Task: estimate the MS-B86bl result for a Sn substitutional on P (Sn_P) in lithium strontium silver phosphide Li₂SrAg₂P₂ (#166) (1 of 8 replaced).
Answer: density of electronic states g(E) within roughly 0.4 eV on either side of the Fermi level 0.137 states/eV per atom

Task: estimate the DFT (r2SCAN) result for Ta substituting for La in tetragonal LaVO4 (I41/amd) (1 in 6).
Answer: substitution energy E_sub 5.42 eV

Task: estimate the hybrid DFT (HSE06) result for a (0001) slab of Co-Pt-Al compound CoPt₂Al₄ (#166) (20.3 Å thick).
Answer: calculated electronic band gap 0.00 eV

Q: What does PET-OMAD-S (machine-learned potential) give for the (001) surface of Au6Ag5Cu (Immm) (12.1 Å film)?
A: The surface energy γ is 1.19 J/m^2.

Task: estimate the DFT-PBEsol result for a S substitutional on P (S_P) in barium gold phosphide Ba₂AuP (#160) (1 of 7 replaced) (remark: doubtful).
Answer: total spin moment per cell 0.244 μB and largest atomic spin magnetic moment 0.009 μB

Task: estimate the HSE12s result for the Ti-Ta-Ir compound Ti₅TaIr₂ (#115).
Answer: density of electronic states g(E) within roughly 0.4 eV on either side of the Fermi level 0.826 states/eV per atom

Task: estimate the DFT-PBEsol result for a neutral Pt vacancy in Mg4IrPtSi2 (P-6m2) (32-atom cell).
Answer: density of electronic states g(E) within roughly 0.4 eV on either side of the Fermi level 0.224 states/eV per atom

Task: estimate the DFT (LDA) result for a neutral As-on-Ga antisite (As_Ga) (site 1 of 4) in Ga₄In₃AsSb₆ (#1) (supercell size: 28 atoms, reference: pure elements) (remark: doubtful: it includes the strain energy of another functional's geometry).
Answer: defect formation enthalpy ΔH_f 1.27 eV

Q: What does r2SCAN+SOC give for EuOBr (#129)?
A: The density of electronic states g(E) within roughly 0.4 eV on either side of the Fermi level is 0.698 states/eV per atom, the largest atomic spin magnetic moment is 5.914 μB and the highest atom-resolved orbital moment m_L in absolute value is 0.449 μB.

Task: estimate the r2SCAN+rVV10 result for a Ru substitutional on Fe (Ru_Fe) in calcium iridium iron germanide CaIrFeGe₂ (#119) (1 of 5 replaced).
Answer: substitution energy E_sub -0.88 eV

Task: estimate the DFT-PBEsol result for the indium tin oxide InSnO₃ (#162).
Answer: onset energy of strong light absorption (abs. coeff. 10/μm) 2.540 eV, reflectivity at 589 nm 16.68 %, RI at 589 nm 2.350, absorption index k at 589 nm 0.241, RI at 193 nm 1.792 and absorption index k at 193 nm 0.868

Q: What does hybrid DFT (HSE06) give for Cd3HgBeSTe4 (Pm)?
A: The cell volume per atom is 30.6 Å³/atom.

Q: What does HISS give for the Co-Pt-Ni-Cu compound Co₂PtNiCu₄ (#156)?
A: The density of electronic states g(E) within roughly 0.2 eV on either side of the Fermi level is 0.263 states/eV per atom, the near-E_F spin polarization is -13.21 % and the largest atomic spin magnetic moment is 2.128 μB.

Q: What does DFT (r2SCAN) give for a neutral C interstitial defect (Cᵢ) in cobalt germanide Co₈Ge (#139) (cell size N_atoms = 27)?
A: The largest displacement magnitude among host-lattice atoms is 0.128 Å.

Task: estimate the hybrid DFT (HSE06) result for the Ag-In-Ga-Sn compound Ag₂In₂GaSn₃ (#21) (remark: doubtful: it relaxed to a cell whose proportions differ from the given one's by over 8%).
Answer: cell volume per atom 23.5 Å³/atom

Task: estimate the DFT (r2SCAN) result for Zr5Ti3Se8 (Cm).
Answer: cell volume per atom 19.6 Å³/atom

Q: What does r2SCAN+rVV10 give for a Pb substitutional on Ga (Pb_Ga) in indium manganese gallium oxide InMn₂GaO₆ (#146) (1 of 4 replaced) (remark: doubtful: the cell isn't fully relaxed)?
A: The total spin moment per cell is 31 μB and the largest atomic spin magnetic moment is 3.774 μB.

Q: What does DFT (r2SCAN) give for Ca₂NCl (#194)?
A: The lattice constant a is 3.641 Å and the c is 13.22 Å.

Q: What does hybrid DFT (HSE06) give for an In substitutional on Zn (In_Zn) (site 2 of 2) in cadmium mercury zinc sulfide CdHgZnS₃ (#25) (1 of 4 replaced)?
A: The calculated widest DOS gap near the Fermi level E_F is 1.381 eV and the calculated energy gap between occupied and unoccupied states is 0.000 eV.

Q: What does hybrid DFT (HSE06) give for the Zr-In-Al compound Zr₃In₂Al (#123)?
A: The second-order elastic constant C33 is 165.1 GPa, the second-order elastic constant C44 is 88.41 GPa, the VRH Poisson's ratio is 0.252, the longitudinal sound speed in the polycrystalline material is 5.156 km/s, the S-wave velocity of the polycrystalline material is 2.968 km/s and the elastic-constant Debye temperature T_D is 356.0 K.

Q: What does r2SCAN+SOC give for a (101) slab of Ta-Sn compound Ta₂Sn (#139) (9.8 Å thick)?
A: The work function is 3.36 eV.

Task: estimate the DFT (r2SCAN) result for a (001) slab of tantalum copper germanide TaCuGe (#62) (11.1 Å thick).
Answer: work function 4.31 eV

Q: What does AK13 give for a neutral Li interstitial in Sr2YAsO6 (R-3) (30-atom cell)?
A: The total spin moment per cell is 1.011 μB and the largest atomic spin magnetic moment is 0.298 μB.

Q: What does DFT (r2SCAN) give for a (100) slab of Pd-Au-Ag compound Pd₅Au₄Ag₂ (#2) (4.8 Å thick)?
A: The surface energy γ is 1.59 J/m^2.